Calculated properties

* β-AlGaO3/β-In0.25Al0.75GaO3 heterojunction on β-AlGaO3(−201): a dielectric-dependent hybrid + spin-orbit coupling electron barrier from the first layer into the second layer -0.382 eV, computed bandgap of the first layer 6.335 eV, computed bandgap of the second layer 5.637 eV
* Cd0.8125Zn0.1875Se/Ga0.875In0.125Sb heterojunction on InAs(110): HSE06 + spin-orbit coupling (remark: this method failed a lab check: barrier for electrons) electron barrier from the first layer into the second layer 0.613 eV
* Zn0.25Cd0.25Mg0.5Te/cadmium telluride heterojunction on CdTe(001): HSE06 + spin-orbit coupling electron barrier from the first layer into the second layer -0.548 eV, hole barrier from the first layer into the second layer -0.256 eV, computed bandgap of the first layer 2.071 eV, computed bandgap of the second layer 1.266 eV
* indium phosphide/In0.625Ga0.375As0.875P0.125 heterojunction on InP(110): HSE06 + spin-orbit coupling electron barrier from the first layer into the second layer -0.294 eV, hole barrier from the first layer into the second layer -0.424 eV, computed bandgap of the first layer 1.384 eV, computed bandgap of the second layer 0.667 eV
* GaSb0.5As0.5/Al0.625In0.375Sb heterojunction on InAs(001): HSE06 + spin-orbit coupling electron barrier from the first layer into the second layer 0.836 eV, hole barrier from the first layer into the second layer 0.009 eV, computed bandgap of the first layer 0.299 eV, computed bandgap of the second layer 1.144 eV
* Al0.625In0.375N/Ga0.75Al0.25N heterojunction on ZnO(0001): HSE06 + spin-orbit coupling electron barrier from the first layer into the second layer 0.571 eV, computed bandgap of the second layer 3.445 eV
* ZnS0.625Te0.375/ZnS0.5Se0.25Te0.25 on ZnSe(001): HSE06 + spin-orbit coupling electron barrier from the first layer into the second layer -0.018 eV, hole barrier from the first layer into the second layer 0.209 eV, computed bandgap of the first layer 2.031 eV, computed bandgap of the second layer 2.222 eV
* In0.6875Al0.3125As0.1875P0.8125/indium phosphide heterojunction on InP(001): HSE06 + spin-orbit coupling electron barrier from the first layer into the second layer -0.327 eV, hole barrier from the first layer into the second layer 0.014 eV, computed bandgap of the first layer 1.697 eV, computed bandgap of the second layer 1.384 eV
* Ga0.9375In0.0625Sb/GaSb0.625As0.375 heterojunction on InAs(110): HSE06 + spin-orbit coupling electron barrier from the first layer into the second layer -0.493 eV, hole barrier from the first layer into the second layer 0.160 eV, computed bandgap of the first layer 0.534 eV, computed bandgap of the second layer 0.202 eV
* In0.25Al0.75As0.9375P0.0625/Al0.1875Ga0.8125As0.8125P0.1875 on GaAs(001): HSE06 + spin-orbit coupling electron barrier from the first layer into the second layer 0.076 eV, hole barrier from the first layer into the second layer -0.199 eV, computed bandgap of the first layer 1.807 eV, computed bandgap of the second layer 1.684 eV
* Ge0.59375Si0.40625/Ge0.375Si0.625 heterojunction on Ge(001): HSE06 + spin-orbit coupling electron barrier from the first layer into the second layer -0.215 eV, hole barrier from the first layer into the second layer 0.107 eV, computed bandgap of the first layer 0.710 eV, computed bandgap of the second layer 0.602 eV
* Pb0.5Sr0.5GeO3/strontium titanate heterojunction on Pb0.5Sr0.5GeO3(001): a dielectric-dependent hybrid + spin-orbit coupling (remark: this method failed a lab check: barrier for electrons) electron barrier from the first layer into the second layer 1.626 eV
* Cd0.875Mg0.125S0.8125Se0.1875/CdS0.25Se0.6875Te0.0625 on ZnTe(001): HSE06 + spin-orbit coupling electron barrier from the first layer into the second layer -0.210 eV, hole barrier from the first layer into the second layer -0.390 eV, computed bandgap of the first layer 1.991 eV, computed bandgap of the second layer 1.391 eV
* AlSb0.125P0.875/GaP0.625As0.375 heterojunction on Al0.125Ga0.875P(001): HSE06 + spin-orbit coupling electron barrier from the first layer into the second layer 0.633 eV, hole barrier from the first layer into the second layer -0.267 eV, computed bandgap of the first layer 1.534 eV, computed bandgap of the second layer 1.899 eV
* Ga0.6875Al0.3125Sb/InSb0.4375As0.5625 heterojunction on AlSb(001): HSE06 + spin-orbit coupling (remark: a layer has next to no gap) electron barrier from the first layer into the second layer -0.914 eV, hole barrier from the first layer into the second layer 0.073 eV, computed bandgap of the first layer 0.880 eV, computed bandgap of the second layer 0.038 eV
* gallium antimonide/Ga0.0625In0.9375As heterojunction on InAs(110): HSE06 + spin-orbit coupling electron barrier from the first layer into the second layer -0.974 eV, hole barrier from the first layer into the second layer 0.615 eV, computed bandgap of the first layer 0.619 eV, computed bandgap of the second layer 0.260 eV
* Al0.875Ga0.125As0.9375P0.0625/In0.0625Al0.4375Ga0.5As0.1875P0.8125 heterojunction on GaAs(001): HSE06 + spin-orbit coupling electron barrier from the first layer into the second layer -0.118 eV, hole barrier from the first layer into the second layer -0.031 eV, computed bandgap of the first layer 1.982 eV, computed bandgap of the second layer 1.833 eV
* potassium niobate/SrGe0.5Zr0.5O3 heterojunction on SrGe0.5Zr0.5O3(001): a dielectric-dependent hybrid + spin-orbit coupling (remark: this method failed a lab check: barrier for electrons) electron barrier from the first layer into the second layer 3.491 eV
* Al0.5625Ga0.4375As0.9375P0.0625/GaAs on GaAs(001): HSE06 + spin-orbit coupling electron barrier from the first layer into the second layer -0.298 eV, hole barrier from the first layer into the second layer -0.354 eV, computed bandgap of the first layer 1.956 eV, computed bandgap of the second layer 1.304 eV
* AlAs/GaAs0.8125Sb0.1875 on In0.625Al0.375P(001): HSE06 + spin-orbit coupling electron barrier from the first layer into the second layer -0.173 eV, hole barrier from the first layer into the second layer -0.785 eV, computed bandgap of the first layer 1.900 eV, computed bandgap of the second layer 0.942 eV
* germanium/AlP0.0625As0.9375 heterojunction on Ge(110): HSE06 + spin-orbit coupling (remark: this method failed a lab check: barrier for electrons) electron barrier from the first layer into the second layer -0.025 eV
* Al0.125In0.875Sb/Ga0.3125In0.6875Sb heterojunction on Al0.125In0.875Sb(001): HSE06 + spin-orbit coupling (remark: a layer has next to no gap) electron barrier from the first layer into the second layer -0.245 eV, hole barrier from the first layer into the second layer -0.109 eV, computed bandgap of the first layer 0.305 eV, computed bandgap of the second layer -0.048 eV
* In0.375Al0.4375Ga0.1875As/indium phosphide heterojunction on InP(001): HSE06 + spin-orbit coupling electron barrier from the first layer into the second layer -0.151 eV, hole barrier from the first layer into the second layer 0.260 eV, computed bandgap of the first layer 1.276 eV, computed bandgap of the second layer 1.384 eV
* germanium/Ga0.625Al0.375As heterojunction on Ga0.625Al0.375As(110): HSE06 + spin-orbit coupling (remark: this method failed a lab check: barrier for electrons) electron barrier from the first layer into the second layer 0.260 eV
* In0.1875Al0.6875Ga0.125N/Ga0.6875Al0.3125N heterojunction on GaN(0001): HSE06 + spin-orbit coupling electron barrier from the first layer into the second layer 0.117 eV, computed bandgap of the first layer 3.781 eV, computed bandgap of the second layer 3.795 eV
* GaSb0.875As0.125/In0.6875Ga0.3125As0.6875Sb0.3125 heterojunction on GaAs0.1875Sb0.8125(001): HSE06 + spin-orbit coupling electron barrier from the first layer into the second layer -0.633 eV, hole barrier from the first layer into the second layer 0.229 eV, computed bandgap of the first layer 0.594 eV, computed bandgap of the second layer 0.190 eV
* β-AlGaO3/β-In0.5Al1.5O3 heterojunction on β-In0.5Al1.5O3(010): a dielectric-dependent hybrid + spin-orbit coupling electron barrier from the first layer into the second layer -0.284 eV, computed bandgap of the first layer 6.144 eV, computed bandgap of the second layer 6.116 eV
* KNb0.75Ta0.25O3/potassium niobate heterojunction on NaTa0.25Nb0.75O3(001): a dielectric-dependent hybrid + spin-orbit coupling (remark: this method failed a lab check: barrier for electrons) electron barrier from the first layer into the second layer -0.100 eV
* Cd0.4375Mg0.5625Se/MgS0.0625Se0.4375Te0.5 on CdSe(110): HSE06 + spin-orbit coupling electron barrier from the first layer into the second layer 0.917 eV, hole barrier from the first layer into the second layer -0.327 eV, computed bandgap of the first layer 2.321 eV, computed bandgap of the second layer 2.911 eV
* gallium antimonide/Al0.25In0.75As heterojunction on GaSb(001): HSE06 + spin-orbit coupling electron barrier from the first layer into the second layer -0.573 eV, hole barrier from the first layer into the second layer 0.615 eV, computed bandgap of the first layer 0.589 eV, computed bandgap of the second layer 0.631 eV
* Al0.6875In0.3125P/zinc selenide heterojunction on GaAs(110): HSE06 + spin-orbit coupling (remark: this method failed a lab check: barrier for electrons) electron barrier from the first layer into the second layer -0.057 eV
* β-Ga0.5Al1.5O3/β-Ga1.5Al0.5O3 heterojunction on β-AlGaO3(001): a dielectric-dependent hybrid + spin-orbit coupling electron barrier from the first layer into the second layer -0.989 eV, computed bandgap of the first layer 6.909 eV, computed bandgap of the second layer 5.659 eV